Within r²SCAN, monoclinic Hf4GeAs7 (space group Pm) is found to have a minimum germanium–arsenic bond distance d_min of 2.55 angstrom, a NN As–As separation of 2.57 angstrom, a minimum hafnium–arsenic bond distance d_min of 2.75 angstrom and a minimum hafnium–germanium bond distance d_min of 2.76 angstrom.